Simulation summary

binary-encounter-Bethe (BEB) theory on Hartree-Fock orbitals with an ωB97M-V threshold gives gaseous SiCl3(NiPr2) (name: trichloro(diisopropylamino)silane) (remark: not checked against measurements) an electron-impact ionization rate coefficient (Maxwellian electrons, kT = 2 eV) of 4.5e-16 m³/s, an electron-impact ionization rate coefficient (Maxwellian electrons, kT = 3 eV) of 4.1e-15 m³/s, an electron-impact ionization rate coefficient (Maxwellian electrons, kT = 5 eV) of 3.1e-14 m³/s and an electron-impact ionization rate coefficient (Maxwellian electrons, kT = 10 eV) of 1.8e-13 m³/s.
a mean-field microkinetic model on rev-vdW-DF2 (worse than guessing on published processes) gives thermal ALD of ruthenium films on Ru(0001) from the cyclohexadiene complex Ru(chd)(CO)$_{3}$ with O$_{3}$ as the second reactant (doses: 10 Pa for 2 s then 100 Pa for 10 s, with 5 s purges, chd: 1,3-cyclohexadiene) (remark: this model missed its lab check; the model has no sink for the precursor's carbon, so any that stays limits growth; no sign that the precursor is stable; rests on which adsorbates are assumed to crowd each other; the precursor may go on decomposing, so the real window may end far lower; the film may be impure; by-products leave only because the model's crowding weakens their binding) a highest temperature of the ALD window (scanned from 50 to 400 °C) of 100 °C.
r²SCAN gives an O atom (bonded to 2 In and 1 Ga; 2.52 Å from the defect) at an O vacancy holding one H (charge +1; as H on metal; the missing O was bonded to 2 In and 2 Ga; nearest metals Ga at 1.8 Å, In at 2.1 Å, Ga at 2.3 Å, In at 2.5 Å and In at 3.6 Å) in a-InGaZnO$_{4}$ obtained at a quenching rate of 270 K ps⁻¹ (remark: such values missed their lab check; a learned potential made the glass) a quadrupole coupling C_Q of ¹⁷O of 5.40 MHz and a field-gradient asymmetry η of 0.51.
ωB97X-D3(BJ) predicts that the gas-phase reaction MoO2Br2 + SiCl(OSiH3)3 → MoO(OSi(OSiH3)3)Br2Cl (second reactant: a molecular model of a chloride; surface modeled: silica) (remark: the new group bends back onto the metal, which a surface may not allow) has a Si-Cl distance (broken bond, in the product) of 4.53 Å, a Si-Cl Mayer bond order (broken bond, in the product) of 0.00, a Mo-Cl distance (new bond in the product) of 2.28 Å, a Mo-Cl Mayer bond order (new bond in the product) of 1.10, a Si-O distance (new bond in the product) of 1.67 Å and a Si-O Mayer bond order (new bond in the product) of 1.01.